First-principles data

According to HISS+SOC, the (010) surface plane of InBi in Pmmn, no. 59 (film thickness 8.5 Å) has a calculated Eg of 0.00 eV.

At the mBEEF level, Sr3AsSb in Pmmn shows a calculated Eg of 1.38 eV.

At the DFT-PBEsol level, Sc2HfZn6 in P6/mmm shows a calculated Eg of 0.00 eV.

According to MS-PBEl, the (10-10) surface of Au3Ag3Al2 in P-62m (6.3 Å film) has a calculated Eg of 0.00 eV.

According to r2SCAN+SOC, TaW3N4 in P-6m2, no. 187 has a calculated Eg of 0.00 eV.

Experiment gives bulk Sn (α, Fd-3m) a band gap of 0.0 eV (0 K). At the DFT (r2SCAN) level, the (311) surface plane of α-Sn in Fd-3m, no. 227 (d_slab = 7.9 Å, hydrogen termination) shows a calculated Eg of 1.23 eV.

According to hybrid DFT (HSE06), UReB4 in Cmmm, no. 65 has a calculated Eg of 0.00 eV.

At the hybrid DFT (HSE06) level, the (11-20) surface of Zn4S3Te in R3m (7.8 Å film) shows a calculated Eg of 2.82 eV.